First-principles data

- TiVO₄ in Cmmm: r2SCAN+U effective mass of electrons 1.50 m_e
- AgAlBr₄ in P4̄2c: HSE06 calculated smallest direct band-gap energy Eg,dir 4.56 eV, calculated Eg^SOC 4.35 eV